crystal, symmetry, theory, result
TaFeP, Pnma, PBEsol+SOC, intrinsic resistivity at 300 K 52.0 μΩ·cm
Ca2LaNbO6, R3, r²SCAN, NLO coefficient d_powder 4.09 pm/V; largest second-harmonic generation d coefficient for all-parallel polarisations 7.57 pm/V; Miller coefficient 0.131 pm/V